[r2SCAN meta-GGA] antipolar orthorhombic (Pbca) ZrO2 with Ce on 12.5% of the cation sites, with the dopants clustered on neighbouring sites, Zr₂₈Ce₄O₆₄ supercell, cell shape and volume relaxed to zero stress: shortest lattice parameter of the pseudocubic cell = 5.102 Å, intermediate edge length of the pseudocubic cell = 5.151 Å, largest pseudocubic lattice parameter = 5.303 Å
[HSE06 hybrid DFT] 4H-silicon carbide (space group P6₃mc, No. 186), nearest-neighbor N_C–F_C pair, lowest-energy structure taken separately for each charge (remark: not checked against measurements): defect relaxation volume in charge state -1 at EF = E_VBM = 6.0 Å^3, relaxation volume in charge state -1 with the Fermi level at the conduction band minimum = 5.7 Å^3, linear strain dependence of the formation energy under in-plane biaxial tension on (001), defect charge -1, Fermi level pinned at the valence band edge = -10 meV/%, rate of change of the formation energy with uniaxial-stress tensile strain along [100], q = -1, Fermi energy at the valence band edge, lowest value over orientations = -23 meV/%, formation energy change per unit tensile strain under [100] uniaxial stress, highest value over orientations, q = -1, EF at the valence band maximum = 25 meV/%
[r2SCAN+rVV10] clean (110) surface of molybdenum, 1,3-diisopropylimidazol-2-ylidene adsorbed, A = 1.12 nm² per cell: molecular adsorption energy (negative if bound) = -3.86 eV
[rev-vdW-DF2] cyclo[CH(SiH₃)CHCHCHCH] adsorbate on the Si-terminated (110) surface of Mo₃Si: nearest-neighbour Si_ads–Mo_surf distance = 2.62 Å, shortest bond between an Si atom of the adsorbate and an Si atom of the surface = 2.70 Å, nearest-neighbour H_ads–Mo_surf distance = 1.79 Å, nearest-neighbour C_ads–Mo_surf distance = 2.25 Å, nearest-neighbour C_ads–Si_surf distance = 2.04 Å, longest silicon-hydrogen bond length in the adsorbate = 1.74 Å
[ωB97X-D3(BJ)] gaseous RuF(NH2)⁻, quartet, anion of: amidofluororuthenium: Ru-F internuclear distance = 1.975 Å, Ru-N internuclear distance = 2.003 Å, angle subtended at Ru by F and N = 178 °
[CCSD(T)//ωB97X-D3(BJ)] gas-phase ion-pair formation e⁻ + Si(O)HMe → Si(O)Me⁺ + H⁻ + e⁻ (remark: not checked against measurements): thermochemical threshold at 0 K = 11.00 eV
[HSE06 (partly with r2SCAN force constants) + T-matrix and Boltzmann transport] bixbyite In2O3 (space group Ia-3), interstitial Cu, charge +1, no free-carrier scattering, 1e20 defects/cm³ (remark: the same calculation in r2SCAN missed its lab check on dopants that give free carriers; the defect's scattering is probably a little low): 200 K lattice thermal conductivity = 11.1 W m-1 K-1, 400 K lattice thermal conductivity = 6.42 W m-1 K-1, 600 K lattice thermal conductivity = 4.78 W m-1 K-1
[scalar-relativistic r2SCAN] an isolated pair of neutral Cu and As atoms, lowest electronic state found: highest occupied molecular orbital (HOMO) energy at r = 1.2 Å = -5.51 eV, highest occupied molecular orbital (HOMO) energy at r = 1.3 Å = -5.70 eV, highest occupied molecular orbital (HOMO) energy at r = 1.4 Å = -5.84 eV, highest occupied molecular orbital (HOMO) energy at r = 1.5 Å = -5.74 eV, highest occupied molecular orbital (HOMO) energy at r = 1.6 Å = -5.63 eV, highest occupied molecular orbital (HOMO) energy at r = 1.8 Å = -5.50 eV
[LAK on r2SCAN geometries] amorphous mixed oxide of indium, gallium and zinc in the atomic proportions 1:3:6, O atom (bonded to 1 In and 3 Zn; 3.87 Å from the defect) at interstitial H (charge +1; as a hydroxyl; nearest metals Zn at 2.2 Å, Zn at 2.4 Å, Zn at 2.4 Å, Ga at 2.6 Å and Zn at 2.8 Å) (remark: such values missed their lab check; a learned potential made the glass; includes a lasting rearrangement of the glass): ¹⁷O C_Q = 2.49 MHz
[r2SCAN ΔSCF] amorphous In-Ga-Zn oxide (In:Ga:Zn = 1:1:4), O atom (neighbours Ga at 1.84 Å (which has 4 O), Zn at 1.99 Å (4 O), Zn at 2.02 Å (4 O)), defect-free, quenched sample 1 (remark: not checked against measurements; a learned potential made the glass): ΔEB(O 1s) with respect to the pristine-film O average = -0.31 eV
[HSE06 on r2SCAN geometries] amorphous mixed oxide of indium, gallium and zinc in the atomic proportions 5:1:3, In atom (bonded to 6 O; to 5 O without the defect; 3.87 Å from the defect) at an O vacancy (charge 0; the missing O was bonded to 1 Ga and 2 Zn; nearest metals Ga at 1.6 Å, Zn at 1.7 Å, Zn at 1.8 Å, In at 3.0 Å and Ga at 3.4 Å) (remark: such values missed their lab check, which had only other elements; a learned potential made the glass): nuclear quadrupole interaction constant C_Q(¹¹⁵In) = -185 MHz
[HSE06-D3//r2SCAN+rVV10] HBr-adsorbed hydroxylated α-Al₂O₃ (0001) surface, 15.3 bridging OH groups/nm², coverage 0.73 per nm², reacted: split into Br (unbound) and H (on O), 1 Br-H bond opened (remark: not checked against measurements; other products may be lower): reactive chemisorption energy, gas-phase reference (negative = exothermic) = -1.26 eV
[r2SCAN+rVV10] initially bare amorphous InGaZnO₄ slab with 0.9 O/nm² removed and 2 F added in place of each, reaction O(surface) + 2 HF(g) → 2 F(surface) + H2O(g), surface area of 1.16 nm² per cell (remark: not checked against measurements; one patch of a glass that a learned potential made): ΔEr averaged over coverage from 0 to this value = -2.19 eV
[r2SCAN+rVV10] Ca-substituted rocksalt MgO (2 Ca_Mg per 16-f.u. cell), one quasi-random cell, stress-free, space group Fmmm, pseudocubic axes a ≤ b ≤ c (remark: this method missed its lab check): frequency of the a-polarised soft phonon = 321 cm⁻¹, b-axis soft-mode frequency = 321 cm⁻¹, c-axis soft-mode frequency = 263 cm⁻¹, fraction of the a-axis ionic permittivity due to the soft mode = 0.14, soft-mode fraction of the ionic dielectric tensor component ε_ion,bb = 0.14, soft-mode fraction of the ionic dielectric constant along c = 0.13
[harmonic transition-state theory on r2SCAN+rVV10//rev-vdW-DF2] the reaction HI* + O* → OH* + I* on Ni/Si-terminated NiSi(111) (remark: the same calculation in rev-vdW-DF2 missed its lab check on barriers): log10 of the forward rate coefficient in s⁻¹ per surface site at 200 °C, for unit coverages of the reactants = 11.0, log10 of the forward rate coefficient in s⁻¹ per surface site at 300 °C, for unit coverages of the reactants = 11.1, log10 of the forward rate coefficient in s⁻¹ per surface site at 400 °C, for unit coverages of the reactants = 11.2, 300 °C reverse rate constant per site at unit coverages, log10(k/s⁻¹) = -1.7
[r2SCAN+rVV10] amorphous SiN:H containing 20 at.% hydrogen (modeled as Si₄₄N₆₂H₂₆), one H2 molecule, site of lowest insertion energy in one supercell, nearest atom of the unperturbed glass 2.26 Å from its center, tightest contact H–H 2.25 Å, thermal motion neglected (remark: the glass is a bond-switching model): largest harmonic wavenumber of the guest species with the host immobilized = 4310 cm⁻¹, 2nd largest harmonic wavenumber of the guest species with the host immobilized = 410 cm⁻¹, 3rd highest harmonic normal-mode frequency of the gas species with the glass network fixed = 240 cm⁻¹, 4th highest harmonic frequency from the guest-only partial Hessian = 200 cm⁻¹, 5th highest harmonic frequency from the guest-only partial Hessian = 120 cm⁻¹
[transition-state theory on HSE06-D3(BJ)//r2SCAN+rVV10 with a CCSD(T) cluster correction] α-cristobalite SiO2(101) with 4.9 single silanols per nm², reaction O-H* + SiHCl3 → O-SiCl3* + H2 (first ligand exchange), 1.63 nm² cell (remark: r2SCAN+rVV10 missed its lab check on barriers): log10 of the reaction rate per free site (s⁻¹) from the gas phase at 1 Torr and 100 °C = -14.6, log10 of the reaction rate per free site (s⁻¹) from the gas phase at 1 Torr and 200 °C = -11.4, log10 of the reaction rate per free site (s⁻¹) from the gas phase at 1 Torr and 300 °C = -9.3, log10 of the reaction rate per free site (s⁻¹) from the gas phase at 1 Torr and 400 °C = -7.7, log10 of the rate constant (s⁻¹) for reaction from the adsorbed state at 100 °C = -9.4, log10 of the rate constant (s⁻¹) for reaction from the adsorbed state at 200 °C = -5.0
[RPBE//rev-vdW-DF2] reaction Al(CH3CH(CH3)O)(N(CH3)2)* → Al(N(CH3)2)* + CH3CH(CH3)O* on Al-terminated Al3Ti(110): activation energy from the adsorbed reactant = 1.08 eV
[RPBE//r2SCAN+rVV10] initially bare (101̄0)-oriented AlN after a surface uptake of 1.1 × 10¹⁴ HF/cm², surface area of 0.93 nm² per cell: vacuum level shift relative to the unmodified surface, referenced to the electrostatic potential deep in the slab = 0.45 eV
[PBE0-D3(BJ)//ωB97X-D3(BJ)] gaseous MoF(NH2), name: amidofluoromolybdenum (remark: not checked against measurements; a ground state's spin is unsure): adiabatic electron affinity Eea = 0.54 eV, vertical photodetachment energy of the anion = 0.58 eV
[PBE0-D3(BJ)//ωB97X-D3(BJ)] reaction NbF₄(NCO)(g) + e⁻ → NbF₃(NCO)⁺(g) + F(g) + 2e⁻ (remark: not checked against measurements): thermochemical threshold at 0 K = 12.77 eV
[PBE0-D3(BJ)//ωB97X-D3(BJ)] gas-phase dissociative ionization e⁻ + AlMe2(hfac) → AlMe2 + hfac⁺ (rearranged) + 2 e⁻, hfac: hexafluoroacetylacetonato (remark: not checked against measurements): thermochemical threshold at 0 K = 15.88 eV
[RPBE] silicon (Si) (space group Fd3̄m, No. 227), ordered alloy formed by replacing 1 out of every 16 Si atoms with Mg, neutral Si₁₅Mg supercell, space group F4̄3m, uniaxial tension along [111], all other stress components relaxed: σ_true at 1% tensile strain = 0.96 GPa, σ_true at 2.5% tensile strain = 2.27 GPa, σ_true at 5% tensile strain = 4.47 GPa, σ_true at 7.5% tensile strain = 7.19 GPa, σ_true at 10% tensile strain = 9.76 GPa, σ_true at 12.5% tensile strain = 11.8 GPa
[r2SCAN meta-GGA] amorphous In-Zn-O with In:Zn = 1:1, O atom (bonded to 3 In; 3.80 Å from the defect) at an O vacancy holding two H (charge 0; as two H on metals; the missing O was bonded to 4 In; nearest metals In at 2.1 Å, In at 2.2 Å, In at 2.2 Å, In at 2.3 Å and Zn at 3.5 Å) (remark: not checked against measurements; a learned potential made the glass; with the core hole its sign may differ): initial-state chemical shift of the O 1s binding energy from its mean in the defect-free film = -0.21 eV, initial-state chemical shift of the O 1s XPS binding energy from the same atom's defect-free value = 0.00 eV